Calculated properties

Crystal, Space group, Method, Remark, Hole mass (harmonic mean over directions) [m_e]
HfZrTi2S8, Pm, PBEsol+U, doubtful, 0.748